Computed values

We ran r2SCAN+rVV10 on the (0001) surface of SrMg5P4 (P-3m1) and found that its surface energy is 0.75 J/m². When GeSb4Se4(11-23) surface (P-3m1) is calculated with r2SCAN+rVV10, the surface energy is 0.52 J/m². We ran DFT-r2SCAN on TlCu2Se2S(110) surface (Cmc21) and found that its surface energy is 0.38 J/m². When Sb2Se2S(201) surface (Pnma) is calculated with r2SCAN+rVV10, the surface energy is 0.27 J/m².